- single layer of SnS-type SnS, at +1% biaxial strain, in a form with the polar displacement turned along the zigzag axis, on the polar form's lattice: r2SCAN (remark: not checked against measurements) energy referenced to the polar state 242.19 meV per 4-atom cell
- ML GeS (structure type: SnS), at +1% biaxial strain, in a form with the polar displacement turned along the zigzag axis, on the polar form's lattice: r2SCAN (remark: not checked against measurements) energy referenced to the polar state 1000.30 meV per 4-atom cell
- an SnS-type monolayer of SnSe, at +2% strain along the armchair axis with the other axis held, in a form with the polar displacement turned along the zigzag axis, on the polar form's lattice: PBEsol (remark: not checked against measurements) energy referenced to the polar state 3.42 meV per 4-atom cell